Calculated properties

Within HSE06 hybrid DFT, La-site Cu in hexagonal La$_{2}$O$_{3}$ (charge +1, spin 1/2, about C1 symmetry, nucleus: La with 7 O at 2.34 to 2.82 Å, 2.73 Å from the atom with the most spin) (remark: a lower, rearranged state exists; the isotropic part lacks core polarization) is found to have a ¹³⁹La isotropic hyperfine coupling constant of -11.8 MHz and an anisotropic HF constant b of ¹³⁹La (defined by A∥ = a + 2b) of -1.23 MHz.
Within r2SCAN+rVV10, ZrCp(NMe2)3 adsorbed on GaN(0001), with NH2 on three in four of the top Ga atoms and NH3 on the rest (molecular adsorption, coverage 0.95 nm⁻²) (remark: the slab has an unscreened polarization field) is found to have an E$_{def}$,surf of 0.01 eV, an adsorbate preparation energy of 0.09 eV, an interaction energy of the deformed adsorbate and surface of -0.86 eV and an E$_{ads}$,nl (nonlocal dispersion part of the adsorption energy) of -0.63 eV.
The etch step (*O)3SiF + HF(g) + H2O(g) → (*O)2SiF2 + *OH + H2O(g) (HF breaking the Si-O back bond, with H2O as the proton's relay; biaxially strained by +2%) on (101) surface of α-cristobalite SiO$_{2}$ with a single-silanol density of 4.9 nm⁻² (cell area 1.70 nm²) was studied in transition-state theory on HSE06-D3(BJ)//r2SCAN+rVV10 with a CCSD(T) cluster correction (remark: r2SCAN+rVV10 missed its lab check on barriers; a higher saddle may lie on the way; a lower path may exist), where its log₁₀ of the surface reaction rate constant k (s⁻¹) from the adsorbed state at 25 °C equals -11.8, its log₁₀ of the surface reaction rate constant k (s⁻¹) from the adsorbed state at 250 °C equals -2.0 and its log₁₀ of the surface reaction rate constant k (s⁻¹) from the adsorbed state at 600 °C equals 3.2.
Within DD-RSH-CAM, Dy-site Sr in C-type Dy$_{2}$O$_{3}$ (at the 8a Wyckoff position with 6 O nearest neighbours, average distance 2.28 Å) is found to have a nearest-neighbor Sr-O distance (charge state +1) of 2.38 Å, an off-center distance of the Sr dopant, charge state +1 of 0.06 Å, a nearest-neighbor Sr-O distance (charge state -1) of 2.43 Å and an off-center distance of the Sr dopant, charge state -1 of 0.00 Å.
A Zn atom (neighbours O at 1.93, 1.93, 2.07 and 2.09 Å; nearest metal Zn at 2.71 Å; 3.06 Å from the defect) at interstitial H (charge +1; as a hydroxyl; nearest metals Zn at 2.5 Å, Ga at 2.7 Å, In at 2.8 Å, Zn at 3.0 Å and Zn at 3.1 Å) in a-InGaZnO (In:Ga:Zn = 1:3:6) was studied in LAK ΔSCF on r2SCAN geometries (remark: not checked against measurements; a learned potential made the glass; without the cell's charged background, about 0.2 eV higher per unit of positive charge), where its Zn 2p XPS binding energy shift vs. the mean over Zn atoms in the defect-free film equals 0.65 eV.
Within RPBE, Ti migration by the vacancy mechanism in Nb [Im-3m] (path: the lowest for long-range travel, on Nb's site, paired with a vacancy of Nb) (remark: a rival form or path lies close; an unconfirmed saddle; the same calculation in PBEsol missed its lab check) is found to have a ΔP$_{min}$, lowest principal value of the transition-state elastic dipole tensor less the orientational average of the ground-state one (P > 0 for expansion) of -4.7 eV, an intermediate principal component of the activation elastic dipole, saddle point minus orientation-averaged ground state (positive if it expands the crystal) of 1.8 eV and a highest principal value of the activation elastic dipole tensor (saddle point minus orientation-averaged ground state, positive for expansion) of 2.1 eV.
The removal of one surface atom as H2O(g) on rearranged model of F-containing a-HfO$_{2}$ with HF adsorbed at an areal density of 5.0 nm⁻² (1.20 nm² supercell) was studied in HSE06//r2SCAN+rVV10 (remark: not checked against measurements; a rebuilt layer, which a real surface needn't reach; an upper bound; one patch of a glass that a learned potential made), where its minimum removal energy over the sites sampled, any ligands coming from the surface equals 1.17 eV.
Co [P6$_{3}$/mmc, #194] ([0001] tensile test under a steady hydrostatic tensile preload of 2 GPa, otherwise free to deform, stress and strain zeroed after preloading) was studied in DFT (PBEsol), where its minimum eigenvalue of the acoustic tensor at 7.5% tensile strain equals 59.7 GPa and its minimum eigenvalue of the acoustic tensor at 10% tensile strain equals 45.9 GPa.